{"compound": "La2IrSi", "space_group": "P21/m", "method": "r²SCAN", "field gradient Vzz (Ir) [×10²¹ V/m²]": -44.2, "field gradient's asymmetry (Ir)": 0.49, "quadrupole coupling size (Ir) [MHz]": 871, "highest NQR line (Ir) [MHz]": 453}
{"compound": "Ca4AgZn2 intermetallic", "space_group": "#139", "method": "r²SCAN", "field gradient Vzz (Zn) [×10²¹ V/m²]": -0.55, "field gradient's asymmetry (Zn)": 0.30, "quadrupole coupling size (Zn) [MHz]": 1.64, "highest NQR line (Zn) [MHz]": 0.483}
{"compound": "Y2AuIn intermetallic", "space_group": "#38", "method": "r²SCAN", "field gradient Vzz (Au) [×10²¹ V/m²]": 24.6, "field gradient's asymmetry (Au)": 0.20, "quadrupole coupling size (Au) [MHz]": 325, "highest NQR line (Au) [MHz]": 164}
{"compound": "barium hypophosphite (Ba(H2PO2)2)", "space_group": "#68", "method": "r²SCAN+rVV10 and r²SCAN", "hole polaron mass [m_e]": 6.8}
{"compound": "Nb(S2)(P2S6)", "space_group": "#64", "method": "r²SCAN+SOC", "remark": "The undoped crystal's own electrons and holes change the coefficient by 10 μV/K or more up to 10¹⁸ per cm³ at 900 K, and the second set's often at heavier doping and lower temperature too. Those values hang on the gap, and on giving electrons and holes the same relaxation time. r2SCAN usually makes a gap too narrow. HSE06 gives these bands a gap of 2.25 eV; The holes are so heavy that they may hop rather than move in bands, which the calculation assumes", "undoped conductivity over relaxation time (b, 900 K) [×10¹⁸ per Ω m s]": 0.00061}
{"compound": "monolayer WS2 on 1T-TaSe2", "method": "r²SCAN+rVV10", "change of vacuum level on adding the sheet [eV]": -0.080}
{"compound": "Tl2TcBr2Cl4", "space_group": "I4/mmm", "method": "r²SCAN+SOC", "orbital moments (spins along c, Tc) [μB]": -0.026, "orbital moments (spins along a, Tc) [μB]": 0.008}
{"compound": "tetragonal Heusler Rh2CoSb", "method": "r²SCAN+SOC", "orbital moments (spins along c, Rh) [μB]": 0.007}
{"compound": "Sr5Pt2In", "space_group": "I4/mcm", "method": "r²SCAN", "field gradient Vzz (Pt) [×10²¹ V/m²]": -18.0, "field gradient's asymmetry (Pt)": 0.07}
{"compound": "BaAuBi intermetallic", "space_group": "#194", "method": "r²SCAN+rVV10", "field gradient Vzz (Au) [×10²¹ V/m²]": 33.0, "field gradient's asymmetry (Au)": 0.00}
{"compound": "single-layer MoSSe (S side down) on an Al(110) electrode", "method": "r²SCAN+rVV10", "change of vacuum level on adding the sheet [eV]": 0.004}
{"compound": "Co2NiIr intermetallic", "space_group": "#10", "method": "r²SCAN+SOC", "magnetic anisotropy constant [MJ/m³]": 4.87, "magnetic anisotropy energy [meV per magnetic atom]": 0.48, "magnetic anisotropy field [T]": 9.8, "magnetic hardness parameter": 1.98, "bound on the energy product [kJ/m³]": 310}